| compound | space group | system | method | volume [Å³/atom] |
|---|---|---|---|---|
| ScPb₂TaO₆ | Amm2 | - | TPSS | 13.8 |
| Ge₃SSe₂ | P-3m1 | at 3 GPa | PBEsol | 19.8 |
| PdCu₅Sn₂ | Pmm2 | - | PBE | 14.9 |
| Li₂PdS₂ | Immm | - | PBEsol | 17.8 |